{"compound": "beta-Li3N(10-10) slab", "space_group": "P6_3/mmc, No. 194", "method": "r2SCAN", "specific surface energy [J m-2]": 0.7}
{"compound": "Be15Au22Ir10", "space_group": "P2/m, No. 10", "method": "r2SCAN", "incompressibility [GPa]": 171}
{"compound": "ScLi2O2F", "space_group": "Pmmn, No. 59", "method": "r2SCAN", "theoretical density [g/cm3]": 3.18, "atomization energy per atom [eV/atom]": 5.48}
{"compound": "La2BC(401) slab", "space_group": "C2/m, No. 12", "method": "PBEsol", "workfunction [eV]": 2.7}